## Ni2RhPt6 in C2/m
r²SCAN results
electric field gradient asymmetry η at the rhodium nucleus: 0.01

## CoNi5Pt6 in Immm
r²SCAN results
electric field gradient asymmetry η at the cobalt nucleus: 0.12

## RbCuUS3 in Cmcm
r²SCAN results
electric field gradient asymmetry η at the rubidium nucleus: 0.98
zz component of the Cu electric-field-gradient tensor in its principal axis system: -0.67 ×10²¹ V/m²
electric field gradient asymmetry η at the copper nucleus: 0.51

## Ba6PtZn in P-31c
r²SCAN results
electric field gradient asymmetry η at the barium nucleus: 0.35
zz component of the Pt electric-field-gradient tensor in its principal axis system: 0.71 ×10²¹ V/m²
electric field gradient asymmetry η at the platinum nucleus: 0.00

## MgPd4PtSb in P4/mmm
r²SCAN results
electric field gradient asymmetry η at the palladium nucleus: 0.35

## CaPtAgAl5 in Imm2
r²SCAN results
electric field gradient asymmetry η at the silver nucleus: 0.15

## HfAu6Zn in C2/m
r²SCAN results
electric field gradient asymmetry η at the hafnium nucleus: 0.56
highest ν_NQR(Hf): 71.6 MHz

## La2Au3Ge in Fmmm
r²SCAN results
electric field gradient asymmetry η at the germanium nucleus: 0.20